DFT results

| Compound | Space group | Theory | Electron effective mass [m_0] |
|---|---|---|---|
| TlLaSiS4 | P21 | r²SCAN+rVV10 | 1.00 |
| TaF5 | Cc, No. 9 | r²SCAN+rVV10 | 5.50 |
| KIn(C2O4)2·4H2O | I41/a, No. 88 | r²SCAN+rVV10 | 9.70 |
| RbLi6IrO6 | R-3m, No. 166 | r2SCAN | 14.00 |
| SrAg3Ti4O12 | Im-3, No. 204 | r2SCAN | 1.60 |
| Ca3TeSe2 | P-3m1, No. 164 | r²SCAN+rVV10 | 0.39 |
| K3AgNp2S6 | C2/m, No. 12 | r²SCAN+rVV10 | 14.00 |
| HgGe(PO4)2 | C2/m, No. 12 | r2SCAN | 0.53 |
| CaHf(PO4)2 | Pnma | r2SCAN | 7.40 |
| Ta3PoI7 | P3m1 | r²SCAN+rVV10 | 1.20 |
| NaIn5Br6 | C2/m | r²SCAN+rVV10 | 0.46 |
| Na3TlPa2Te6 | C2/m, No. 12 | r²SCAN+rVV10 | 8.70 |